DFT results

Compound, Space group, Method, Remark, Energy relative to the composition-weighted average of PtSSe and PtTeSe in their P2/m forms [meV per atom]
Pt₂TeSSe₂, C2/m, BEEF-vdW, doubtful: it relaxed to a cell whose proportions differ from the given one's by over 8%, 15.14